Computed values

According to MS1, tetragonal Pd4Si (#129) (shear strain of +1.2% between the [100] and [001] directions) has a density of electronic states g(E) within roughly 0.2 eV on either side of the Fermi level of 0.390 states/eV per atom.

At the DFT (r2SCAN) level, monoclinic BaCa2Ag3O6 (#12) shows an average volume per atom of 14.6 Å³/atom.